Calculated properties

At the r2SCAN level, Ta2OsB2 (space group P4/mnc) shows a mean atomic volume of 11.9 Å3/atom.